Computed values

GLLB-SC predicts that LiAg2TaSe4 (space group I-4) (-4.5% uniaxial strain along [100], other dimensions held) (remark: doubtful) has a conduction-band effective mass of 0.70 m0. r2SCAN meta-GGA gives ordered AgIn0.5Ga0.5O2 (space group P-31m) a conduction-band effective mass of 0.32 m0. r²SCAN+D3(BJ) predicts that C5H3I2N (space group Fmm2) (at 1 GPa) has a conduction-band effective mass of 0.80 m0. r2SCAN meta-GGA predicts that ordered Mg0.2Cd0.4Zn0.4O (space group C2221) has a conduction-band effective mass of 0.19 m0. DFT-LDA gives Li2Ga2O3Te (space group C2) a conduction-band effective mass of 0.36 m0. vdW-DF gives KTlO (space group C2/m) a conduction-band effective mass of 0.41 m0. r2SCAN meta-GGA gives Tl2PdF3Br (space group Amm2) a conduction-band effective mass of 0.94 m0. DFT-LDA gives CaH2Te2 (space group P-3m1) (remark: doubtful) a conduction-band effective mass of 0.43 m0.